formula & case & theory & remark & result \\
\hline
amorphous SiO2 bearing 4.1 OH groups per square nanometer & surface O atom (bonded to Si, and to Hf of the adsorbate; 0.4 Å below the adsorbate-free surface's top heavy atom; one of 2 alike) beside the adsorbed product of the step (O)2Hf(NEtMe)2* + H2O → (O)2Hf(NEtMe)(OH)* + HNEtMe (earlier: Hf(NEtMe)4 binds at O-H and loses NEtMe as HNEtMe, then the grafted group loses NEtMe as HNEtMe to another O-H), coverage 0.69 per nm² & r²SCAN ΔSCF on r²SCAN+rVV10 geometries & its lab check passed, but had no case like this; one small patch, and a learned potential made the glass; the surface is metastable, as it has a lower form; the product may have lower forms & O 1s core ionization energy (relative to the vacuum level of the surface with no adsorbate, calibrated using one experimental peak) 536.98 eV; O 1s relative binding energy (substrate line set to zero) -1.22 eV; O 1s BE shift from the substrate line (initial-state part only) -0.78 eV; O 1s final-state shift vs. the substrate line -0.44 eV \\
monoclinic As2Se3 & bromine substituting for selenium (BrSe), on the 4e site with 2 As neighbours at a mean 2.43 Å & r²SCAN+rVV10 with HSE06 band edges & this method missed its lab check & (0/+) thermodynamic transition level above the valence band edge 1.00 eV; (0/+) thermodynamic transition level below the conduction band edge 0.99 eV; (-/0) thermodynamic transition level above the valence band edge 1.31 eV; (-/0) thermodynamic transition level below the conduction band edge 0.69 eV \\
amorphous phase of InGaZnO4 (270 K/ps quench) & O atom (bonded to 1 In and 3 Zn; 3.10 Å from the defect) at interstitial H (charge +1; as a hydroxyl; nearest metals Ga at 2.3 Å, Ga at 2.7 Å, Zn at 2.7 Å, In at 2.8 Å and Zn at 3.0 Å) & DFT (r2SCAN) & such values missed their lab check; a learned potential made the glass & C_Q(¹⁷O) 3.55 MHz; asymmetry parameter η of the electric field gradient tensor 0.30 \\
the reaction Al(acac)(CH3)* → Al(CH3)* + acac* on Al/Ir-terminated IrAl(110) & acac: acetylacetonate & rev-vdW-DF2 & the saddle has no imaginary mode on a rigid slab; the surface itself rearranges; DFT didn't follow the whole path & r(Al···O) of the scissile bond in the transition structure 2.77 Å; net QTAIM charge on the adsorbate in the transition state -0.64 e; ZPE(TS) − ZPE(reactant state) -0.04 eV \\